Calculated properties

When a 2D form of 2H-NbS2 (No. 194) (number of layers: 1) is calculated with vdW-DF-C09, the average DOS within approximately ±0.2 eV of the Fermi level is 0.866 states/eV per atom.

We ran PW91 on a tetragonal KCoMnAs2(1 0 0) slab (No. 119) (slab thickness = 7.6 Å) and found that its average DOS within approximately ±0.2 eV of the Fermi level is 0.377 states/eV per atom, its near-EF spin polarization is 9.22 % and its max. atomic spin moment ms is 3.415 μB.

When monoclinic RuCoGeSi (No. 4) is calculated with PBEsol, the average DOS within approximately ±0.2 eV of the Fermi level is 0.481 states/eV per atom, the near-EF spin polarization is -21.59 % and the max. atomic spin moment ms is 0.743 μB.

When the (110) surface of In (Im-3m) (8.1 Å film) is calculated with PBE (remark: doubtful), the average DOS within approximately ±0.2 eV of the Fermi level is 0.545 states/eV per atom.

We ran WC on an orthorhombic WIrO4(0 1 0) slab (No. 65) (slab thickness = 10.1 Å) and found that its average DOS within approximately ±0.2 eV of the Fermi level is 0.417 states/eV per atom.

When rhombohedral ordered InP0.5As0.5 (No. 166) is calculated with PBEsol, the average DOS within approximately ±0.2 eV of the Fermi level is 0.506 states/eV per atom and the average Fermi velocity is 7.474 10⁵ m/s.

When a rhombohedral IrCuAl4(11-20) slab (No. 166) (slab thickness = 4.1 Å) is calculated with PBE, the average DOS within approximately ±0.2 eV of the Fermi level is 0.675 states/eV per atom.

We ran PW91 on Si2CGe (R3m) and found that its average DOS within approximately ±0.2 eV of the Fermi level is 0.090 states/eV per atom.